Computed values

With rev-vdW-DF2, we obtain for a neutral Ir-on-Ge antisite in half-Heusler NbIrGe [F-43m] (48-atom cell, from the pure elements) (remark: doubtful: it includes the strain energy of another functional's geometry) a defect formation enthalpy ΔH_f of 3.57 eV.

With r2SCAN, we obtain for a Nᵢ⁰ center in Ta₂W₃Mo₂ [C2/m, #12] (28-atom supercell, referenced to the pure elements) a defect formation enthalpy ΔH_f of -0.43 eV.